DFT results

Formula & Space group & Theory & Remark & Energy of formation [eV/atom] \\
\hline
CaZr₂Pt₃ & P4/mmm, No. 123 & N12 & - & -0.89 \\
Hf6Ga2C & P4/mmm & rev-vdW-DF2 & doubtful: it includes the strain energy of another functional's geometry & -0.40 \\
TaAl₂ & Pnma, No. 62 & hybrid DFT (HSE06) & - & -0.34 \\
Cs₂GeF₂Br₂Cl₂ & Fmmm, No. 69 & hybrid DFT (HSE06) & - & -1.86 \\
C₁₈H₁₂N₂Te₂ & C2, No. 5 & HSE06+D3(BJ) & doubtful: it includes the strain energy of another functional's geometry & 0.14 \\
MnFeRhGe & F-43m, No. 216 & DFT (r2SCAN) & - & -0.23 \\
RbKHgSb & P-6m2, No. 187 & DFT (PBEsol) & - & -0.27 \\
ordered Mg₀.₂₅Hg₀.₇₅Se & R3m, No. 160 & DFT (PBEsol) & - & -0.44 \\
Au₅Cu₄Ge₂Sb & P3m1, No. 156 & DFT-LDA & doubtful: it includes the strain energy of another functional's geometry & 0.12 \\
Ti₄Mn₃Rh & P4/mmm, No. 123 & rSCAN & - & -0.34 \\
LuNbN₂ & P6₃/mmc, No. 194 & optB88-vdW & - & -1.94 \\
LuPt₅As & P4/mmm, No. 123 & WC & doubtful: it includes the strain energy of another functional's geometry & -0.74 \\